Computed values

## PtTe [R-3m], W substituting for Pt, 1 in 14
PET-OMat-S (machine-learned potential) results
remark: doubtful: it includes the strain energy of another functional's geometry
substitution energy: 1.74 eV

## BaCaZn$_{2}$Sn$_{2}$ [P-3m1]
PBEsol results
lowest Γ-point phonon frequency excluding acoustic modes (imaginary reported as negative): 21.53 1/cm

## antifluorite potassium monoxide
TPSSh results
calculated E$_{g}$: 2.95 eV

## Zr4FeNi [I422], Co substituting for Fe, 1 in 4
r2SCAN results
lattice parameter along the a axis: 6.335 Å
cell length c: 5.524 Å
average nearest-neighbor distance at the 10-coordinate dopant site: 2.733 Å
relative variation of the volume per atom: -0.510 %

## Sc$_{2}$Sb, (101) slab, thickness ~7 Å, Cu replacing the outermost Sc atoms
r2SCAN results
near-Fermi-level density of states (DOS, window half-width ≈ 0.2 eV): 0.341 states/eV per atom

## TiCu2Al4 [R3m], (11-20) surface, 4.2 Å film
r²SCAN+rVV10 results
electron work function: 4.21 eV

## MgZr$_{6}$Al [P4/mmm], Sn$_{\mathrm{Al}}$, site fraction 1/4
HSE06 results
substitution energy: -0.44 eV

## PtSSe [P3m1]
rev-vdW-DF2 results
near-Fermi-level density of states (DOS, window half-width ≈ 0.4 eV): 0.223 states/eV per atom